Computed values

We ran DFT-r2SCAN on MgAl₂GeO₆ (R3, rhombohedral) and found that its magnetization M is 0.00 μB/atom.